First-principles data

crystal	symmetry	case	theory	remark	result
Li$_5$SbTe	I4$_1$md	-	r²SCAN+rVV10	-	V/N 19.8 Å³ per atom
Ni$_2$Pd$_7$Sb	P4/nmm	-	r²SCAN	the magnetic order is undecided	largest site-resolved magnetic moment 1.03 μB; spontaneous magnetization 0.21 T; magnitude of the spin polarisation of the Fermi-level density of states 56 %; min(E$_{non}$-FM) − E$_{FM}$ 0.0 meV per magnetic atom
BaLa$_3$O$_3$	P4/nmm	-	r²SCAN	-	mass density 5.84 g/cc; E$_{compound}$ − E$_{competing}$ phases 41 meV/atom; cohesive energy 5.78 eV atom⁻¹; Fermi-level density of states 0.55 per eV per atom
MgW$_2$CoP$_4$	P6$_3$/mmc	-	r²SCAN+rVV10	-	V/N 14.5 Å³ per atom
IrO(AsO$_4$)	P1	-	r²SCAN+rVV10	-	ΔH$_f$ -0.96 eV atom⁻¹
Li$_6$TiSi	Pmn2$_1$	-	r²SCAN	-	V/N 19.6 Å³ per atom
V$_9$InSn$_2$	P$\bar{3}$c1	(12$\bar{3}$2) face	GGA-PBEsol	-	work function Φ 4.26 eV
Y$_2$PtO$_5$	P$\bar{1}$	-	the learned potential PET-MAD, at its own relaxed structure and not DFT's	-	mean atomic volume of the MLFF-optimized structure 15.42 Å³ per atom; MLIP formation energy (MLIP-relaxed structures) -2.495 eV atom⁻¹; MLIP energy above competing phases (MLIP-relaxed structures) 278 meV/atom